{"compound": "bare TiN(100)", "system": "C atom (bonded to 3 H and C; one of 3 alike) of intact adsorbed AlEt3, coverage 0.86 per nm²", "method": "RPBE ΔSCF on r2SCAN+rVV10 geometries", "remark": "its lab check passed, but had no case like this; the hole is probably overscreened in this small cell", "C 1s BE (vs. EF, one-point calibration to experiment) [eV]": 285.61}
{"compound": "half-monolayer (2×1) phase of O in triply coordinated sites on Mo(110)", "system": "C atom (bonded to O and Co, and to 3 Mo of the surface; one of 2 alike) of intact adsorbed CoCp(CO)2, coverage 0.89 × 10¹⁴ cm⁻²", "method": "RPBE ΔSCF on r2SCAN+rVV10 geometries", "remark": "its lab check passed, but had no case like this", "C 1s BE (vs. EF, one-point calibration to experiment) [eV]": 284.85}